| Compound | Symmetry | Case | Functional | Remark | Result |
|---|---|---|---|---|---|
| Sc₂Pd | #227 | r2SCAN lattice parameters and atomic positions | LAK | it has a gap, or nearly one, in some functional, so may be no metal | ρ₀λ product (constant mean free path approximation) 41.0 ×10⁻¹⁶ Ω m² |
| stack of α-In2Se3 (fourfold side down), α-In2Se3 (fourfold side up) and α-In2Se3 (fourfold side down) (bottom to top) in AbBcA CaBbC AbBcA stacking | - | anion positions in capital letters, lowest atomic plane first | rev-vdW-DF2 | not checked against measurements | VBM energy with the top-side vacuum level set to zero -6.430 eV; E_CBM − E_vac (top side) -6.086 eV |
| bare monoclinic HfO2(-111) | - | ordered monolayer of the carboxylic acid C12H24O2 (R-COOH → RCOO* + H*, R = undecyl, H* on a surface anion), 2.29 molecules per nm², 1 per cell | rev-vdW-DF2 | - | number of gauche defects in the chains 0 per cell; mean molecule–substrate bond count 2 per molecule; average O–Hf bond length (molecule–surface) 2.20 Å |
| bare C54-phase TiSi₂(001) | - | Si atom (in H7NSi3; bonded to 2 H and N, and to Si and Ti of the surface) of reacted trisilylamine (split into H8NSi3 (on Si and Ti) and H (on Si and Ti)), surface coverage 0.64 nm⁻² | r²SCAN ΔSCF on r²SCAN+rVV10 geometries | not checked against measurements; the thin slab distorts; the surface is metastable, as it has a lower form; other products may be lower | ΔE_B(Si 2p3/2) relative to Si bound to 3 H and N in gaseous SiH₃(NSi₂H₆), after adding the work function Φ of the adsorbate-free surface -2.76 eV; initial-state part of the Si 2p3/2 shift (relative to Si bonded to 3 H and N in gaseous SiH3(NSi2H6), after adding the adsorbate-free surface's work function) 0.32 eV; final-state (screening) part of the Si 2p3/2 shift (relative to Si bonded to 3 H and N in gaseous SiH3(NSi2H6), after adding the adsorbate-free surface's work function) -3.08 eV |
| amorphous In-Ga-Zn oxide (In:Ga:Zn = 4:2:3) | - | O atom (bonded to 2 In, 1 Ga and 1 Zn; 3.21 Å from the defect) at an O vacancy holding one H (charge -1; as H on metal; the missing O was bonded to 3 In; nearest metals In at 1.4 Å, In at 2.1 Å, In at 2.3 Å, Zn at 2.9 Å and Zn at 3.3 Å) | HSE06 on r²SCAN geometries | such values missed their lab check; a learned potential made the glass; it may ionize in a larger cell; metals trap two of the electrons, and in HSE06 such forms are almost never as stable as charge +1 | ¹⁷O QCC (C_Q) 2.63 MHz |
| clean (0001) surface of ruthenium | - | surface Ru atom (bonded to 9 Ru; level with the surface's top heavy atom; one of 16 alike) | r²SCAN on r²SCAN+rVV10 geometries | - | Q_Bader of Ru (ground state) -0.06 e; Bader charge of Ru with the core hole (hole charge included) -0.32 e |
| amorphous InGaZnO_x (In/Ga/Zn molar ratio 3/1/1) | - | In atom (neighbours O at 2.12, 2.30, 2.30, 2.35 and 2.35 Å; H at 1.74 Å; nearest metal In at 3.01 Å; 1.74 Å from the defect) at interstitial H (charge -1; as H on metal; nearest metals In at 1.7 Å, In at 2.1 Å, In at 3.1 Å, In at 3.5 Å and Ga at 4.0 Å) | r²SCAN ΔSCF | not checked against measurements; a learned potential made the glass; usually not the lowest form at this charge; includes a lasting rearrangement of the glass; without the cell's charged background, about 0.2 eV higher per unit of positive charge | ΔE_B(In 3d) with respect to the pristine-film In average 0.03 eV |
| bare, unpassivated (0001) surface of the α polymorph of Al₂O₃ | - | O atom (bonded to C, and to Al of the surface; one of 2 alike) of intact adsorbed CO2, surface coverage 0.73 nm⁻² | r²SCAN on r²SCAN+rVV10 geometries | - | Q_Bader of O (ground state) -1.29 e; Bader charge of O with the core hole (hole charge included) -0.73 e; core-hole-induced increase in the adsorbate's Bader electron count (overestimates CT) 0.30 |
| gas-phase dissociative ionization e⁻ + SnMe2(OH)2 → SnMe(OH)2⁺ + CH3 + 2 e⁻ | - | - | ωB97M-V//ωB97X-D3(BJ) | not checked against measurements | thermochemical reaction threshold ΔE(0 K) 10.12 eV |
| HfSiO₄ | #141 | substitutional P impurity at the Si site, spin state with total moment 1 μB for defect charge -2 and 0 μB for defect charge -3 | DD-r²SCAN | one charge is never the lowest (negative U); it has rearranged away from the named sites; such values missed their lab check | ΔE_rel at q = -2, initial geometry q = -3 2.26 eV; ΔE_rel at q = -3, initial geometry q = -2 2.19 eV |
| 3C-SiC | F-43m | Se on C's site, charge +2, no free-carrier scattering | HSE06 (partly with r²SCAN force constants) + T-matrix and Boltzmann transport | the same calculation in r2SCAN missed its lab check on dopants that give free carriers; the defect's scattering is probably a little low; may not be converged in the phonon mesh | defect density required to reduce the lattice thermal conductivity by 10% at 300 K 2.3e+18 cm^-3; defect density required to reduce the lattice thermal conductivity by 50% at 300 K 5.4e+19 cm^-3 |
| Te-doped tetragonal HfO₂ (P42/nmc) with 12.5% of the cation sites substituted | - | cell and ions relaxed to zero stress, single Hf₂₈Te₄O₆₄ SQS cell | DFT-r2SCAN | the same calculation in r2SCAN+rVV10 missed its lab check; the tetragonal cell is distorted, and is tetragonal only on average | mean static k value at fixed strain 35.5; smallest eigenvalue of the static ε_r tensor at zero strain change 22.1; intermediate principal static dielectric constant (strain-clamped) 35.8; greatest principal value of the static relative permittivity tensor at zero strain change 48.7 |
| luzonite Ga3AlAs4 | P-43m | Zn on Al's site, an ordered alloy | DD-RSH-CAM | this method missed its lab check | highest stable charge q 0.00 e; lowest thermodynamically stable charge state -1 e |
| an isolated pair of neutral As and Au atoms | - | lowest electronic state found, relative to the separate atoms | scalar-relativistic MP2 | not checked against measurements | interaction energy at a separation of 1.8 Å 1.992 eV; interaction energy at a separation of 2 Å -1.169 eV; interaction energy at a separation of 2.2 Å -2.098 eV |
| α-AlF3(11-20) | - | reaction Al* + 3 F* + 3 SiH4(g) → Al vacancy + AlH3(g) + 3 SiH3F(g) at a top Al atom (originally bonded to 5 F), 1.39 nm² cell | r²SCAN+rVV10 | this method missed its lab check on which materials etch | overall reaction energy, normalised to the number of atoms removed 6.15 eV |
| O⁺ fragment ion production via e⁻ + FeOF → FeF + O⁺ + 2e⁻ in the gas phase | - | - | r²SCAN-D4//ωB97X-D3(BJ) | not checked against measurements; a ground state's spin is unsure | thermochemical reaction threshold ΔE(0 K) 18.59 eV |
| gaseous C2F5CH2OH | - | name: 2,2,3,3,3-pentafluoro-1-propanol | B2GP-PLYP-D3(BJ)//ωB97X-D3(BJ) | not checked against measurements | adiabatic EA (anion relaxes to weakly associated fragments) 0.33 eV; vertical detachment energy (VDE) of the anion as a loosely bound fragment complex 4.78 eV |
| bare Rh(111) | - | O atom (bonded to S, and to Rh of the surface) of intact adsorbed SOCl2, coverage 1.01 per nm² | r²SCAN ΔSCF on r²SCAN+rVV10 geometries | at best metastable, as a reacted form is lower | binding energy of the O 1s photoemission line (zero at the Fermi level, calibrated using one measured line) 530.99 eV |
| neutral B atom interacting with a neutral Ag atom in vacuum | - | lowest electronic state found, interaction energy divided by the bare nuclear Coulomb repulsion | scalar-relativistic r²SCAN | not checked against measurements | Coulomb screening function at an internuclear distance of 0.9 Å 0.0152; Coulomb screening function at an internuclear distance of 1 Å 0.0101; Coulomb screening function at an internuclear distance of 1.1 Å 0.00662; Coulomb screening function at an internuclear distance of 1.2 Å 0.00425; Coulomb screening function at an internuclear distance of 1.3 Å 0.00258; Coulomb screening function at an internuclear distance of 1.4 Å 0.00137 |
| a Si dangling bond (backed by three Si) near the interface of HfSiO4 on Si(001) | - | 0.5 Å into the Si from interface 2, the lower (001) face of Si against HfSiO4, total charge +1, reaction: Si-H + H in a bond of the channel → bare Si + H2 | DFT-HSE06 | one path at one site in one model; the H2 is bound to the site; this method missed its lab check | forward reaction barrier 0.74 eV; reverse reaction barrier 0.55 eV; E_FS − E_IS 0.19 eV |
| coherent rutile TiO₂/HfO₂ multilayer with periodic (101) stacking | - | alternating 1 and 1 cation planes, zero stress, space group Pc, ideal rutile axes | PBEsol on r²SCAN+rVV10 geometries | not checked against measurements | avg. O Born effective charge (BEC, aa component) -2.75 e; ⟨Z*_bb⟩ of O -2.85 e; Born effective charge along c averaged over all O ions -3.33 e |
| gas-phase reaction ScBr3 + H2O → ScBr2(OH) + HBr | - | - | transition-state theory on PBE0-D3(BJ) | not checked against measurements; the saddle lies below the separated products; the reactants first form a complex; the barrier from the reactants' complex may be much higher | base-10 logarithm of the per-molecule reaction rate in s⁻¹ at 200 °C and p(co-reactant) = 100 Pa 4.2; base-10 logarithm of the per-molecule reaction rate in s⁻¹ at 300 °C and p(co-reactant) = 100 Pa 4.8; base-10 logarithm of the per-molecule reaction rate in s⁻¹ at 400 °C and p(co-reactant) = 100 Pa 5.2 |
| gaseous Zn(NCO)⁺ | - | singlet, cation of: (isocyanato)zinc | ωB97X-D3(BJ) | - | harmonic vibrational wavenumber (mode 1 of 6, in increasing order) 128 cm⁻¹; harmonic vibrational wavenumber (mode 2 of 6, in increasing order) 546 cm⁻¹; harmonic vibrational wavenumber (mode 3 of 6, in increasing order) 622 cm⁻¹; harmonic vibrational wavenumber (mode 4 of 6, in increasing order) 682 cm⁻¹; harmonic vibrational wavenumber (mode 5 of 6, in increasing order) 1403 cm⁻¹; harmonic vibrational wavenumber (mode 6 of 6, in increasing order) 2319 cm⁻¹ |
| SiO2 on Si(001) | - | O atom (bonded to 2 Si at 1.62 to 1.63 Å with an angle of 131°; 3.3 Å from the defect's centre; 3.0 Å into the amorphous SiO2 from the interface) at a Si dangling bond (backed by three Si, a model of the Pb1 centre) with added SH (charge 0; 0.4 Å into the amorphous SiO2 from the interface) in a stack | HSE06 ΔSCF | atoms' shifts narrowly missed their lab check; one small model of the interface | O 1s core-level shift relative to the same atom in the defect-free structure -0.01 eV |
| amorphous ternary oxide containing indium and gallium in a mole ratio of 1 to 1 | - | O atom (bonded to 2 In and 1 Ga; 3.35 Å from the defect) at interstitial H (charge +1; as a hydroxyl; nearest metals In at 2.6 Å, In at 2.7 Å, Ga at 2.8 Å, In at 2.8 Å and Ga at 2.9 Å) | LAK on r²SCAN geometries | such values missed their lab check; a learned potential made the glass | ¹⁷O QCC (C_Q) 4.58 MHz |
| gas-phase ion-pair formation e⁻ + SiMe2(OH) → SiMe(OH)⁺ + CH3⁻ + e⁻ | - | - | B2GP-PLYP-D3(BJ)//ωB97X-D3(BJ) | not checked against measurements | thermochemical reaction threshold ΔE(0 K) 10.33 eV |
| amorphous SiO₂ with 4.1 OH per 100 Å² of surface | - | MoO2Cl2 adsorbed on a full inhibitor layer of benzotriazole (bound by benzotriazole + OH* → C6H4N3* + H2O; 2.1 per nm²), less one molecule per cell,, cell footprint 1.45 nm², gas pressure set to 10 Pa | transition-state theory on ωB97M-V//r²SCAN+rVV10 | not checked against measurements; a better pose may have been missed; one patch of a glass that a learned potential made; the reference layer relaxed to a lower form; the slab has a lower form; with estimated vibrations | log10 θ_mol,eq (fractional, non-reactive) at 400 °C -6.4 |
| hydrogen interstitial close to the amorphous HfO₂/amorphous InGa₃Zn₂O₈ interface | - | 0.9 Å from interface 1 in a-InGa₃Zn₂O₈, bonded to 1 O for q = +1 and to 1 O for q = -1 | DFT-HSE06 | one site in one model; one charge is only metastable; includes a wider rearrangement of the stack; the H stays a proton, with its electrons on the stack's own atoms; this method missed its lab check | thermodynamic transition level ε(+1/0) relative to the valence band maximum of amorphous InGa₃Zn₂O₈ 5.13 eV; trap depth below the conduction band of amorphous InGa₃Zn₂O₈, +1/0 transition -2.27 eV; thermodynamic transition level ε(+1/0) relative to the valence band maximum of amorphous HfO₂ 4.59 eV; trap depth below the conduction band of amorphous HfO₂, +1/0 transition 0.96 eV; thermodynamic transition level ε(+1/-1) relative to the valence band maximum of amorphous InGa₃Zn₂O₈ 3.96 eV; trap depth below the conduction band of amorphous InGa₃Zn₂O₈, +1/-1 transition -1.10 eV |
| Si-I | - | substitutional Ag, charge 0, spin 1/2, about Cs symmetry, nucleus: Si with 4 Si at 2.35 to 2.37 Å, 2.35 Å from the atom with the most spin, mean of 2 alike | PBEsol on HSE06 geometries | not the lowest state that a search found; not HSE06's ground state; may be spin-contaminated; sensitive to the k-mesh; rough, as it's sensitive to the k-mesh; the isotropic part lacks core polarization | ²⁹Si Fermi contact term 11.9 MHz; axial component b of the ²⁹Si hyperfine tensor (A∥ = a + 2b) 2.74 MHz |
| InGaZnO4 | P2/m | W on In's site next to a vacancy of Zn, Ga and Zn ordered in rows, charge +2, spin 1/2, on the In site with 6 O at a mean 2.19 Å, about C1 symmetry, nucleus: O with 2 Ga at 1.86 to 2.18 Å and 2 Zn at 2.01 to 2.02 Å, 2.55 Å from the atom with the most spin | r²SCAN on HSE06 geometries | not fully relaxed; in a test radical the isotropic part was over 25% off the all-electron value | ¹⁷O isotropic hyperfine coupling constant -17.1 MHz; A_dip(¹⁷O) (A∥ = A_iso + 2A_dip) -18.0 MHz |
| gaseous H2 | - | name: hydrogen | r²SCAN-D4//ωB97X-D3(BJ) | this method's mean absolute error is over its lab check's limit | vertical ionization potential 16.32 eV |
| Mo | #229 | Se replacing Mo at the peak of the γ-surface path for a 1/2[11̄1] displacement on (110) | PBEsol on r²SCAN geometries | not checked against measurements; the reference site may not be converged | segregation energy at the site closest to the fault plane (negative = bound) -1.026 eV |